SiH<sub>2</sub>I on Co/Si-terminated CoSi(100) with preadsorbed acac (2.6 nm⁻²), 1.56 nm² cell, acac: acetylacetonate by rev-vdW-DF2 (remark: this method missed its lab check on clean surfaces) => formation energy E<sub>f</sub> with respect to gaseous SiH<sub>4</sub>, HI and H<sub>2</sub> -1.33 eV
Ga_i point defect near the interface of a-Al<sub>2</sub>O<sub>3</sub> on a-InGa<sub>3</sub>Zn<sub>2</sub>O<sub>8</sub>, 1.8 Å into the amorphous InGa3Zn2O8 from interface 1, bonded to 4 O at charge +3, bonded to 3 O + 1 Zn at charge +1, Fermi level at the VBM of amorphous InGa3Zn2O8, against α-Ga by r2SCAN (remark: one site in one model; includes a wider rearrangement of the stack; not converged with the cell's size; an unsure charge correction; its depth differs with its charge; not checked against measurements) => formation energy of the +3 charge state -5.43 eV
CHCNH adsorbed on Al/Cu-terminated η2-CuAl(001) (axes b < c < a) by RPBE//rev-vdW-DF2 (remark: the same calculation in rev-vdW-DF2 missed its lab check) => formation energy E<sub>f</sub> with respect to gaseous CH<sub>4</sub>, NH<sub>3</sub> and H<sub>2</sub> 3.56 eV
Rh(C2H4)2Cp adsorbed on Rh(211) precovered with 7.3 CO per nm², 1.78 nm² cell by RPBE//rev-vdW-DF2 (remark: the same calculation in rev-vdW-DF2 missed its lab check on clean surfaces) => formation energy (against Rh(C2H4)2Cp(g)) 2.62 eV, shift in adsorption energy vs. the clean surface (positive if weaker) 2.88 eV
titanium disilicide (#63), neutral missing Ti atom (V<sub>Ti</sub>), chemical-potential range limited by precipitation of the pure elements or by vacancies forming spontaneously, without other compounds as competing phases by optB86b-vdW on r²SCAN geometries (remark: not checked against measurements) => formation energy under Ti-rich conditions 2.79 eV, formation energy under Si-rich conditions 1.09 eV
H interstitial in amorphous In-W-Zn-O (In:W:Zn = 3:1:2), site-averaged, E<sub>F</sub> at the CBM, relative to ½H<sub>2</sub> by DD-PBE0 (remark: a learned potential made the glass; not checked against measurements; single trapped electrons weren't searched, and may be lower in hybrids) => energy required to form the defect in charge state +1 -0.03 eV, energy required to form the defect in charge state -1 -0.66 eV, E<sub>f</sub> (q = -1, hydride only at q = -1) -0.04 eV
O vacancy near the interface of amorphous HfO<sub>2</sub> on monolayer MoS<sub>2</sub>, 5.0 Å deep in amorphous HfO<sub>2</sub> from interface 2, site coordinated to 3 Hf, E<sub>F</sub> = 0 measured from the VBM of 1L MoS<sub>2</sub>, molecular O<sub>2</sub> reference by HISS (remark: one site in one model; the defect moves or rebonds away from this site; not converged with the cell's size; a lower structure may be missing; not checked against measurements) => formation energy of the +2 charge state -1.90 eV
Cl on O's site in amorphous In-Ga-Zn oxide (In:Ga:Zn = 5:1:3), at an O site originally bonded to Zn at 2.10 Å, In at 2.10 Å, In at 2.12 Å, In at 2.33 Å, Fermi level at the conduction band minimum, against ½Cl2 and ½O2 by HSE06 (remark: a learned potential made the glass; not checked against measurements; one site in one model; includes a lasting rearrangement of the glass) => energy required to form the defect in charge state +1 1.18 eV
CCHCHC(O)CCHCHC adsorbed on Pt(111) by rev-vdW-DF2 (remark: this method missed its lab check) => formation energy E<sub>f</sub> with respect to gaseous CH<sub>4</sub>, H<sub>2</sub>O and H<sub>2</sub> 9.59 eV
Ga vacancy near the GaN(0001)/Al<sub>2</sub>SiO<sub>5</sub> interface, GaN/Al<sub>2</sub>SiO<sub>5</sub>, Ga-polar (0001) GaN at interface 1, 6.1 Å into GaN, 4×N coordination, E<sub>F</sub> at VBM of GaN, against α-Ga by r2SCAN (remark: one site in one model; the defect moves or rebonds away from this site; not checked against measurements) => formation energy of the +2 charge state 7.41 eV
O_i point defect near the interface of a-HfO<sub>2</sub> on a-InGaZn<sub>4</sub>O<sub>7</sub>, 4.0 Å from interface 2 in a-InGaZn<sub>4</sub>O<sub>7</sub>, bonded to 1 O for q = +2 and to 4 Zn for q = -2, E<sub>F</sub> at the VBM of a-InGaZn<sub>4</sub>O<sub>7</sub>, relative to O<sub>2</sub> molecules by HISS (remark: one site in one model; not checked against measurements) => formation energy of the 0 charge state 0.93 eV, formation energy of the -1 charge state 3.63 eV, formation energy of the -2 charge state 5.54 eV
O interstitial in amorphous In-Ga-Zn-O (In:Ga:Zn = 3:1:1), at a site where it sits at charge 0 as a peroxide ion, one O bonded to In at 2.23 and 2.26 Å, the other O to In at 2.08 Å and Ga at 2.14 Å, E<sub>F</sub> at the CBM, referenced to ½O<sub>2</sub> by r2SCAN (remark: a learned potential made the glass; not checked against measurements, and a related check on crystals missed; a single hole may be bound too weakly; one site in one model; includes a lasting rearrangement of the glass) => energy required to form the defect in charge state -1 0.35 eV
CH<sub>3</sub>O on (CH<sub>3</sub>)<sub>3</sub>CN-precovered Mo(321) (3.0 (CH<sub>3</sub>)<sub>3</sub>CN/nm²), periodic surface cell of 1.67 square nanometres by RPBE//rev-vdW-DF2 (remark: the same calculation in rev-vdW-DF2 missed its lab check on clean surfaces; the layer has a lower arrangement that the search missed; the search may have missed a lower arrangement of the layer) => formation energy E<sub>f</sub> with respect to gaseous CH<sub>4</sub>, H<sub>2</sub>O and H<sub>2</sub> 0.44 eV
Ni(cyclo[CCHCHCHCH])(CH<sub>2</sub>CHCH<sub>2</sub>) on Ni<sub>2</sub>Al<sub>3</sub>(10-11) (Al termination) by RPBE//rev-vdW-DF2 (remark: the same calculation in rev-vdW-DF2 missed its lab check; an adsorbate's ring lies on the surface, and has nearly left its metal) => E<sub>f</sub> [reference phases: Ni(s), CH<sub>4</sub>(g), H<sub>2</sub>(g)] 8.68 eV
CH<sub>2</sub>CH<sub>2</sub>I adsorbed on a (0001) ruthenium surface already carrying 2.5 acetylacetonate groups per square nanometer, 1.59 nm² cell, acac: acetylacetonate by rev-vdW-DF2 (remark: this method missed its lab check on clean surfaces; an adsorbed state may be short-lived) => formation energy E<sub>f</sub> with respect to gaseous CH<sub>4</sub>, HI and H<sub>2</sub> 1.35 eV
Ir(MeCp) adsorbed on Ir(100) by optB88-vdW//rev-vdW-DF2 (remark: the same calculation in rev-vdW-DF2 missed its lab check) => E<sub>f</sub> [reference phases: Ir(s), CH<sub>4</sub>(g), H<sub>2</sub>(g)] 4.19 eV